Relaxed structures from a DFT study of these cases:
- solid Gd(C5H4SiMe3)3 (C5H4SiMe3 has SMILES C[Si](C)(C)c1cc[cH-]c1); molecular crystal
- gaseous Gd(C5H4SiMe3)3 (C5H4SiMe3 has SMILES C[Si](C)(C)c1cc[cH-]c1)

They can include metastable forms, forms that only their symmetry keeps from distorting, and reference structures, such as a clean host or a free molecule. Many lattices were held, and may come from another functional.

The crystal (GdSi3C24H39), relaxed in rev-vdW-DF2 with the lattice free:
{"group": "Pbca", "cell": {"a": 8.174, "b": 21.955, "c": 28.747}, "sites": [["C", "8c", 0.0331, 0.0888, 0.4885], ["C", "8c", 0.0587, 0.083, 0.145], ["C", "8c", 0.06, 0.2201, 0.2114], ["C", "8c", 0.0608, 0.5662, 0.8119], ["C", "8c", 0.0659, 0.5963, 0.1487], ["C", "8c", 0.0729, 0.0825, 0.8156], ["C", "8c", 0.0803, 0.2169, 0.7182], ["C", "8c", 0.0936, 0.5891, 0.4898], ["C", "8c", 0.1386, 0.2318, 0.5315], ["C", "8c", 0.1483, 0.7034, 0.5787], ["C", "8c", 0.1551, 0.7326, 0.0784], ["C", "8c", 0.1821, 0.7455, 0.1867], ["C", "8c", 0.1987, 0.6911, 0.9186], ["C", "8c", 0.2064, 0.1956, 0.1909], ["C", "8c", 0.2094, 0.7448, 0.4195], ["C", "8c", 0.2105, 0.2147, 0.0499], ["C", "8c", 0.2161, 0.6703, 0.8715], ["C", "8c", 0.2228, 0.1799, 0.5496], ["C", "8c", 0.2294, 0.0431, 0.5755], ["C", "8c", 0.2345, 0.7245, 0.3729], ["C", "8c", 0.2396, 0.2007, 0.7022], ["C", "8c", 0.2402, 0.0711, 0.2377], ["C", "8c", 0.2421, 0.7236, 0.8439], ["C", "8c", 0.2478, 0.5375, 0.9031], ["Gd", "8c", 0.0732, 0.2319, 0.6247], ["H", "8c", 0.0106, 0.6865, 0.7668], ["H", "8c", 0.0174, 0.1015, 0.9905], ["H", "8c", 0.0258, 0.126, 0.4628], ["H", "8c", 0.0354, 0.2307, 0.5074], ["H", "8c", 0.0371, 0.591, 0.6632], ["H", "8c", 0.0381, 0.1196, 0.3345], ["H", "8c", 0.0408, 0.5471, 0.1492], ["H", "8c", 0.0435, 0.0456, 0.4691], ["H", "8c", 0.0497, 0.6943, 0.2795], ["H", "8c", 0.0545, 0.104, 0.1101], ["H", "8c", 0.0558, 0.6765, 0.5969], ["H", "8c", 0.0581, 0.7431, 0.1729], ["H", "8c", 0.0589, 0.5925, 0.3376], ["H", "8c", 0.0616, 0.0735, 0.6729], ["H", "8c", 0.0618, 0.0368, 0.7999], ["H", "8c", 0.0663, 0.592, 0.7791], ["H", "8c", 0.0673, 0.0334, 0.1399], ["H", "8c", 0.0701, 0.6104, 0.112], ["H", "8c", 0.0717, 0.7026, 0.0969], ["H", "8c", 0.0718, 0.5176, 0.8028], ["H", "8c", 0.075, 0.1163, 0.7873], ["H", "8c", 0.0818, 0.5414, 0.4782], ["H", "8c", 0.0834, 0.588, 0.9923], ["H", "8c", 0.0982, 0.6181, 0.4584], ["H", "8c", 0.1222, 0.0446, 0.5986], ["H", "8c", 0.1275, 0.0799, 0.2577], ["H", "8c", 0.1388, 0.5406, 0.9255], ["H", "8c", 0.1447, 0.0487, 0.9247], ["H", "8c", 0.1556, 0.5861, 0.2592], ["H", "8c", 0.1611, 0.5521, 0.5969], ["H", "8c", 0.1738, 0.168, 0.042], ["H", "8c", 0.1812, 0.6623, 0.9491], ["H", "8c", 0.2027, 0.7164, 0.4505], ["H", "8c", 0.2069, 0.6552, 0.7031], ["H", "8c", 0.2384, 0.2244, 0.8063], ["H", "8c", 0.2399, 0.5104, 0.392], ["H", "8c", 0.2402, 0.5037, 0.0619], ["H", "8c", 0.2488, 0.5214, 0.2326], ["H", "8c", 0.2494, 0.6772, 0.3619], ["Si", "8c", 0.2176, 0.1004, 0.5267], ["Si", "8c", 0.2347, 0.5896, 0.8512], ["Si", "8c", 0.2369, 0.1124, 0.1801]]}

A free molecule (24 C, 1 Gd, 39 H and 3 Si atoms), relaxed in rev-vdW-DF2:
67
pbc="F F F"
H 0.694 -3.203 1.383
H -0.709 -2.618 0.456
H -0.858 -4.069 1.464
H -0.364 -2.133 5.331
H -0.457 -3.762 4.611
H 0.989 -2.754 4.36
H -3.025 -1.317 3.973
H -3.173 -2.93 3.237
H -3.25 -1.48 2.214
H 4.263 2.699 1.459
H 5.065 3.982 0.531
H 5.445 2.275 0.201
H 4.785 2.732 -2.824
H 4.397 4.441 -2.491
H 3.207 3.395 -3.301
H 1.48 3.957 0.595
H 2.334 5.191 -0.357
H 1.111 4.165 -1.136
H -4.635 -0.858 -3.165
H -4.248 -2.459 -3.85
H -3.269 -1.036 -4.287
H -0.741 -2.564 -3.446
H -1.728 -3.956 -2.959
H -0.564 -3.252 -1.812
H -4.475 -2.048 -0.292
H -3.044 -2.971 0.229
H -4.114 -3.622 -1.031
H -0.297 3.068 2.207
H 2.204 2.04 2.257
H 2.324 -2.083 -0.223
H 1.089 -1.395 -2.527
H -0.857 2.909 -1.999
H -2.275 2.695 0.295
H -2.032 1.043 2.533
H 2 -0.621 2.601
H 3.47 0.127 0.795
H 1.481 1.237 -2.922
H -0.825 0.496 -3.181
H -3.113 0.147 0.514
C -0.399 -3.067 1.416
C -0.109 -2.73 4.441
C -2.754 -1.921 3.092
C 4.632 2.972 0.458
C 3.982 3.42 -2.518
C 1.924 4.168 -0.391
C -3.81 -1.525 -3.462
C -1.292 -3.008 -2.601
C -3.657 -2.697 -0.642
C -0.039 2.014 2.312
C 1.279 1.472 2.341
C 2.273 -1.08 -0.646
C 1.628 -0.719 -1.866
C -1.31 1.998 -1.607
C -2.067 1.887 -0.405
C -0.948 0.95 2.503
C 1.168 0.079 2.528
C 2.889 0.078 -0.124
C 1.837 0.66 -2.07
C -1.305 0.729 -2.232
C -2.495 0.548 -0.288
C -0.22 -0.273 2.61
C 2.601 1.188 -0.976
C -2.018 -0.201 -1.418
Si -0.885 -1.992 2.895
Si 3.275 2.928 -0.845
Si -2.663 -1.859 -2.005
Gd 0.196 0.513 0.057
